DFT results

PBEsol run on AlGa2P3 (I-4m2), neutral P vacancy (next to 2 Al and 2 Ga), 30-atom cell (remark: doubtful) finished: total spin moment m_s of the cell = 0.988 μ_B
r2SCAN run on molybdenum trioxide-II (#11), hydrogen-for-oxygen substitution (site 2 of 3), site fraction 1/24 (remark: doubtful: the moment doesn't fit the electron count, so bands are partly filled on this k-mesh) finished: total spin moment m_s of the cell = 0.556 μ_B, maximum atom-resolved spin moment = 0.068 μ_B